Calculated properties

[r2SCAN + spin-orbit coupling] ZnBeS2 in I-42d: spin-orbit splitting energy Δ_0 of the valence band = 0.074 eV, VB spin splitting = 1 meV, k-linear spin-splitting coefficient of the valence band = 0.08 eV Å, conduction-band spin splitting = 0.00 meV
[DFT (r2SCAN)] SrNiGa4 in Cmcm (remark: metallic, and in good metals electrons carry most of the heat): B/G = 1.50, longitudinal elastic wave velocity (v_l) = 4.45 km/s, shear sound velocity = 2.64 km/s, average elastic wave velocity v_m = 2.92 km/s, Debye temperature θ_D = 330 K, minimum lattice thermal conductivity = 0.78 W/(m·K)
[r2SCAN+U shifted to the HSE06 gap] Ca2CrO6Ru in C2/m, no. 12: calculated energy difference ΔE (absorption onset minus band gap) = 0.22 eV, photon energy hν at the 10 per micron onset of direct absorption = 2.27 eV, absorption coefficient at 589 nm from direct transitions = 1.4 per μm, ideal solar cell efficiency for a 0.5 μm thick absorber with direct absorption only = 19.1 %
[DFT (r2SCAN)] Ca2Rh3Bi in R-3m (remark: metallic, and in good metals electrons carry most of the heat): B/G = 2.52, longitudinal elastic wave velocity (v_l) = 4.49 km/s, shear sound velocity = 2.29 km/s, average elastic wave velocity v_m = 2.56 km/s, Debye temperature θ_D = 282 K, minimum lattice thermal conductivity = 0.69 W/(m·K)
[DFT (r2SCAN)] TiCu2Au3 in P4/mmm: volume = 15.3 A^3/atom
[DFT (r2SCAN)] FeIr2 in P-3m1: electric field gradient V_zz at Fe = -3.82 ×10²¹ V/m², iron electric field gradient (EFG) asymmetry parameter = 0.00
[r2SCAN+rVV10] FInO3Te in P21/c, no. 14: B/G = 1.82, longitudinal elastic wave velocity (v_l) = 3.38 km/s, shear sound velocity = 1.90 km/s, average elastic wave velocity v_m = 2.12 km/s, Debye temperature θ_D = 260 K, minimum lattice thermal conductivity = 0.68 W/(m·K)
[DFT (r2SCAN)] BaEuInNbO6 in F-43m: density-of-states mass of conduction electrons = 8.4 m₀, electron effective density of states (Nc) at room temperature = 6.1e+20 cm⁻³, energy distance to the next-lowest conduction band with the same spin orientation = 0.00 eV, energy offset to the CBM of the other spin channel = 0.02 eV, hole effective mass = 28 m₀, valence band DOS mass = 27 m₀